Computed values

Crystal	Space group	System	Method	QTAIM charge of Be in the ground-state configuration [e]	Magnetic moment of the beryllium atom in the minimum-energy configuration [μ_B]	Relaxation volume Ω$_{rel}$ of the lowest-energy state [Å^3]	d$_{min}$(Be-N) in the lowest-energy configuration [angstrom]	d$_{min}$(Be-Ti) in the lowest-energy configuration [angstrom]
TiN	Fm$\bar{3}$m	interstitial beryllium diffusion	r2SCAN	1.65	0	8.4	1.70	2.14